Simulation summary

Within G₀W₀@r²SCAN, zinc blende cadmium sulfide is found to have a minimum over k of E_c(k) − E_v(k) in r2SCAN-based G0W0 of 2.31 eV and a direct QP gap minus fundamental QP gap (G_0W_0 from r2SCAN) of 0.00 eV. Measurements on it find a band gap of 2.42 eV (sphalerite, 298 K).
rhombohedral Ag3BiTe3 (space group R-3) (compare: mixture) was studied in LDA against the same mixture relaxed again, where its LDA energy relative to the mixture of competing phases equals 43 meV atom⁻¹.